Simulation summary

compound, system, theory, remark, result
polar orthorhombic ZrO2 (space group 29) with a cation-site Ce fraction of 12.5%, "(111) film with ε_xx = ε_yy = 0% in the film plane, one Zr28Ce4O64 SQS supercell, homogeneous reversal via space group Pbcm, O atoms traversing the cation planes", HSE06 on r2SCAN+rVV10 geometries, -, calculated E_g (at the transition state) 3.8 eV
layered hexagonal (held flat) Al0.67Sc0.33N with Zn on 4.17% of the cation sites and O on 4.17% of the anion sites, "stress-free, one quasi-random Al30Sc16Zn2N46O2 cell", HSE06 on r2SCAN+rVV10 geometries, this method missed its lab check, calculated E_g (counting any defect levels) 2.8 eV
rutile cell of 16 TiO2 formula units in which 1 In and 1 Sb occupy Ti sites, "minimum-energy configuration among those examined, symmetry P1, at zero applied stress", DD-PBE0 on r2SCAN+rVV10 geometries, not checked against measurements; the rutile cell can't hold a distortion that may lower it, calculated E_g 3.1 eV
"layered hexagonal AlN alloyed with Y (33.3% of the cation sublattice), flat layers imposed", "epitaxially strained to the (0001) plane of the wurtzite phase at +3% biaxial strain, single Al32Y16N48 SQS", r²SCAN, the same calculation in HSE06 missed its lab check, calculated E_g (counting any defect levels) 1.9 eV
rutile cell of 16 TiO2 formula units in which 2 Y and 1 W occupy Ti sites, "minimum-energy configuration among those examined, symmetry P1, at zero applied stress", HSE06 on r2SCAN+rVV10 geometries, not checked against measurements; the rutile cell can't hold a distortion that may lower it, calculated E_g 3.4 eV
polar orthorhombic (Pca21) HfO2 with La on 12.5% of the cation sites and compensating vacancies on 3.12% of the O sites, "(001) film at +2% biaxial strain, one quasi-random Hf28La4O62 cell", HSE06 on r2SCAN+rVV10 geometries, not checked against measurements; the polar phase is strongly distorted, calculated E_g (counting any defect levels) 5.4 eV
"HfO2 (polar orthorhombic, Pca2_1) with Ca on 3.12% of cation sites and O-site vacancies of which 1.56% of O sites are compensating and 3.12% uncompensated", "stress-free, Hf31CaO61 SQS supercell, one configuration", HSE06 on r2SCAN+rVV10 geometries, not checked against measurements, calculated E_g (counting any defect levels) 2.3 eV
polar Pca2₁ phase of HfO2 with 6.25 cat.% Y and 6.25 cat.% Ta, "ε_xx = ε_yy = -2% referred to the polar phase's (001) plane, this phase's own lowest-energy orientation, one SQS realization, Hf28Y2Ta2O64", LDA, not checked against measurements, calculated E_g (counting any defect levels) 3.7 eV